Within HSE12s, PtCu (space group Pm-3m) (remark: doubtful: the average over energy may be far from the value at the Fermi level itself, and can even change the other way) is found to have a density of states within about 0.4 eV of the Fermi energy of 0.529 states/eV per atom. Neutral Ti on the Ge site in TiIrGe (space group Pnma) (24-atom host supercell) was studied in DFT-HSE06, where its density of states within about 0.4 eV of the Fermi energy equals 0.442 states/eV per atom. Cu6BiO8 (space group Fm-3m) was studied in DFT (LDA), where its density of states within about 0.4 eV of the Fermi energy equals 0.556 states/eV per atom. A neutral S vacancy defect in Y8GeAs4S3 (space group R-3m) (32-atom host supercell) was studied in DFT-r2SCAN, where its density of states within about 0.4 eV of the Fermi energy equals 0.262 states/eV per atom. Experimentally, MnNi3 (Pm-3m) has an ordered moment of 3.18 μB (powder, for Mn, ordered, W = 0.905, neutron diffraction). Within optB88-vdW, MnNi3 (space group P63/mmc) is found to have a density of states within about 0.4 eV of the Fermi energy of 1.361 states/eV per atom, a spin polarisation near the Fermi level of 8.97 % and a highest spin magnetic moment among all atomic sites of 3.010 μ_B. Within HSEsol, W on the Mo site in MoRu5 (space group P-6m2) (with 16.7% tungsten) is found to have a density of states within about 0.4 eV of the Fermi energy of 0.698 states/eV per atom. AgIn3 (space group Pm-3m) was studied in DFT (LDA) (remark: doubtful), where its density of states within about 0.4 eV of the Fermi energy equals 0.415 states/eV per atom. Within DFT-r2SCAN, TaMoRuCo2Rh3 (space group Pm) is found to have a density of states within about 0.4 eV of the Fermi energy of 0.738 states/eV per atom and a mixing enthalpy with respect to Amm2 TaMoRuCo5 and Amm2 TaMoRuRh5 of 32.82 meV per atom. Within DFT-r2SCAN, neutral Si on the Ti site in HfTiSi4 (space group Pmma) (48-atom host supercell) is found to have a density of states within about 0.4 eV of the Fermi energy of 0.247 states/eV per atom. As on the Ge site in Sc3CoIn3Ge2 (space group P31m) (sublattice concentration 1/6) was studied in DFT-PBEsol, where its density of states within about 0.4 eV of the Fermi energy equals 0.518 states/eV per atom. Within TM, Ti on the Sc site in Sc4MoAl3 (space group I4/mmm) (with 25% titanium) is found to have a density of states within about 0.4 eV of the Fermi energy of 0.492 states/eV per atom. A neutral H interstitial in RuRh2 (space group P-3m1) (27-atom cell) was studied in DFT-HSE06, where its density of states within about 0.4 eV of the Fermi energy equals 0.804 states/eV per atom.